DFT results

We ran GGA-PBEsol on in-plane F diffusion in the Σ5 (310)/[001] symmetric tilt GB of BCC Mo (remark: the same calculation in r2SCAN missed its lab check) and found that its segregation energy from the energetically most favorable site in bulk molybdenum (negative if exothermic) is -2.30 eV.